## O at the coincidence interface of Mo(110) with N-terminated TiN(111), one solute atom per 0.98 nm², matched at 14:13 surface cells, rotated by 0.8°, TiN strained by 0.2% and -2.7%
RPBE results
remark: the same calculation in r2SCAN missed its lab check; an idealized interface, with no sites tried inside the TiN; the fracture surfaces are metastable
solute-induced change in the work of separation per solute atom in the Rice-Wang model, solute on the Mo side after fracture (negative = embrittling): -2.59 eV

## bare C54-TiSi2(001), reaction MoCl5 → MoCl4* + Cl* at a full inhibitor layer of acetylacetone (enol) (bound by Hacac → C5H7O2* + H*; 2.6 per nm²), less one molecule per cell,, 1.57 nm² cell, gas at 10 Pa
transition-state theory on rev-vdW-DF2//r2SCAN+rVV10 results
remark: not checked against measurements; from a constrained structure, not a true saddle; the inhibitors move aside, over an unknown barrier; the slab has a lower form; with estimated vibrations
kB T² d ln k/dT for the reaction from the adsorbed state at 400 °C: 0.30 eV
log10(k/s⁻¹) from the adsorbed state at 400 °C: 11.0
log10 of the one-way (forward) rate per site in s⁻¹ at 400 °C, with no reverse reaction: 4.1